PBEsol ΔSCF on r2SCAN+rVV10 geometries gives an Ir atom (bonded to 9 C) of intact adsorbed (1,5-cyclooctadiene)(ethylcyclopentadienyl)iridium on Ir(111) with a quarter monolayer of O adsorbed at fcc hollows in a (2×2) pattern (adsorbate coverage of 0.98 per nm²) (remark: its lab check passed, but had no case like this; less sure for a transition metal in a compound) an Ir 4f7/2 core-level binding energy relative to E_F (calibrated against one experimental peak) of 61.46 eV and an Ir 4f7/2 binding energy shift relative to the substrate peak of 0.65 eV.